Calculated properties

Task: estimate the HSE result for interstitial O near the interface of SiO₂ with the polar 4H-SiC faces, (0001) and (000-1) (4H-SiC (0001̄) C-face/SiO₂, interface 2, 4.9 Å into the 4H-SiC, charge +2 bonded to 1 C and 2 Si, charge -2 bonded to 3 Si) (remark: one site in one model; this method missed its lab check).
Answer: C1̄3 A_iso for the atom with the most unpaired spin in the +1 charge state 79.5 MHz

Q: What does HSE give for the carbon interstitial (C_i) in the vicinity of the Al₂O₃–4H-SiC(0001) interface (1.7 Å into amorphous Al₂O₃ from interface 2 (C face, (0001̄), of 4H-SiC), bonded to 1 Al + 2 O at charge 0 and to 2 Al + 1 O at charge -4) (remark: one site in one model; involves a charge that breaks a bond of the interface's own; the defect moves or rebonds away from this site; this method missed its lab check)?
A: The C1̄3 A_iso for the atom with the most unpaired spin in the -3 charge state is 31.3 MHz.

Q: What does HSE give for C on O's site with added H near the interface of amorphous Al2O3 on amorphous InGa3Zn2O8 (1.8 Å into the amorphous InGa3Zn2O8 from interface 1) (remark: one site in one model; this method missed its lab check)?
A: The C1̄3 A_iso for the atom with the most unpaired spin in the +2 charge state is 60.5 MHz.